Calculated properties

Compound & Space group & System & Method & Remark & Result \\
\hline
CdHfCl6 & R3 & - & PBE+D3(BJ) & - & length of lattice vector a 6.487 Å; c-axis lattice parameter 17.61 Å; mass density 3.910 g/cm3; average nearest-neighbor distance ⟨dNN⟩ 2.488 Å; avg. interlayer spacing 5.868 Å \\
In3AlGa2S3Se3 & Cm & sheet, 1 layer & PBE0@PBE & - & calculated band gap Eg 2.90 eV \\
rocksalt TiC & Fm-3m & W-on-Ti substitution, 1 out of 16 & LDA & doubtful: it includes the strain energy of another functional's geometry & substitution energy E_sub 0.87 eV \\
SnSb2S2Te2 & R3m & sheet, 1 layer & r²SCAN & - & calculated direct gap Eg,dir 0.541 eV \\